DFT results

crystal, case, method, electron affinity [eV]
Bi2Se2Te, 2D slab, HSE06@PBE, 4.67